## K2PdF3Cl [Amm2]
HISS results
mean electron effective mass: 1.55 electron masses

## B2PSb [R3m], at 12 GPa
CAM-B3LYP results
computed smallest direct gap: 5.429 eV

## ZrVN2 [Pmma], on the lattice of ZrTiN2
r2SCAN results
mean distance to the nearest neighbour: 2.210 Å
mean distance from the V site to its 6 nearest neighbours: 2.218 Å

## rhombohedral Ba2BiSbO6
SevenNet-0 (machine-learned potential) results
lowest optical phonon at the zone centre (negative if imaginary): 36.08 cm⁻¹

## Sc2PdAg [Fm-3m]
r2SCAN results
elastic constant C44: 37.72 GPa
Poisson's ratio (Hill average): 0.353
longitudinal speed of sound in a polycrystal: 4.747 km/s
transverse speed of sound in a polycrystal: 2.264 km/s
elastic Debye temperature: 284.6 K

## AgHg2AlTe4 [I-42m]
OFR2 results
computed band gap: 0.34 eV

## Sc2Ga2AlN5 [R3m]
HSE06 results
computed smallest direct gap: 3.460 eV

## SrV2PdO8 [P-3]
PBEsol results
mean electron effective mass: 2.46 electron masses

## Fr2Li2ZnCuPo4 [C222]
PET-MAD-S 1.6 (machine-learned potential) results
bulk modulus: 23 GPa

## BaTaP2 [R-3m]
vdW-DF-C09 results
formation energy: -0.89 eV per atom

## CaMg2Te3 [Cmcm]
PBEsol results
mean electronic relative permittivity: 6.066
long-wavelength refractive index (mean over directions): 2.463

## In3AlAs3Sb [Pmm2]
LDA results
lowest optical phonon at the zone centre (negative if imaginary): 49.68 cm⁻¹